zinc-blende GaAs, -3% biaxial strain parallel to (001), zero out-of-plane strain
functional: DFT (LDA)
calculated direct gap E$_g$,dir: 0.914 eV
observed: unstrained GaAs (ZnS type, F-43m): band gap = 1.35 eV (298 K)